First-principles data

Within PBEsol, Al diffusion along the Σ7 (21-30)[0001] symmetric tilt grain boundary in hcp Ru (remark: the same calculation in r2SCAN missed its lab check; may depend on the cell's width) is found to have a minimum activation energy over directions, referenced to bulk diffusion of -2.43 eV and an activation energy of the triple product sδD_gb minus that of bulk diffusion (easiest direction) of -3.28 eV.
Co diffusion along the Σ27 (115)[1-10] symmetric tilt grain boundary in fcc Cu was studied in PBEsol (remark: the same calculation in r2SCAN missed its lab check; may depend on the cell's width), where its minimum activation energy over directions, referenced to bulk diffusion equals -0.87 eV and its activation energy of the triple product sδD_gb minus that of bulk diffusion (easiest direction) equals -0.82 eV.
Ru migration along the Σ5 (310)[001] symmetric tilt grain boundary in fcc Ir was studied in r2SCAN (remark: this method missed its lab check; not relaxed in its magnetic state), where its minimum activation energy over directions, referenced to bulk diffusion equals -2.05 eV and its activation energy of the triple product sδD_gb minus that of bulk diffusion (easiest direction) equals -2.12 eV.